Ba2Ir3O9 (No. 197) / r²SCAN / Ir–O nearest-neighbor distance 1.95 Å / Ba–O nearest-neighbor distance 2.62 Å
monoclinic Gd2Mo3O12 / r²SCAN / Mo–O nearest-neighbor distance 1.74 Å / Gd–O nearest-neighbor distance 2.35 Å
ErTmGeI2 (No. 160) / r2SCAN+rVV10 / Tm–Ge nearest-neighbor distance 2.83 Å / Er–Ge nearest-neighbor distance 2.84 Å / Tm–I nearest-neighbor distance 3.11 Å / Er–I nearest-neighbor distance 3.12 Å
monoclinic ZnAs2 / r²SCAN / Zn–As nearest-neighbor distance 2.41 Å / nearest-neighbour As–As distance 2.42 Å
Na2TeI6 (R-3) / r2SCAN+rVV10 / Te–I nearest-neighbor distance 2.97 Å / Na–I nearest-neighbor distance 3.17 Å
ZrHTeI (No. 160) / r2SCAN+rVV10 / Zr–H nearest-neighbor distance 2.18 Å / Zr–Te nearest-neighbor distance 2.91 Å / H–I nearest-neighbor distance 2.98 Å
Ba2CoB6O12 (No. 148) / r2SCAN+U / B–O nearest-neighbor distance 1.32 Å / Co–O nearest-neighbor distance 2.15 Å / Ba–O nearest-neighbor distance 2.74 Å
CaCo2O4 (No. 62) / r²SCAN / Co–O nearest-neighbor distance 1.89 Å / Ca–O nearest-neighbor distance 2.32 Å